DFT results

| compound | symmetry | theory | calculated Eg [eV] |
|---|---|---|---|
| tetragonal Rb₂NaLiBr₄ | P4mm | DD-RSH-CAM | 6.73 |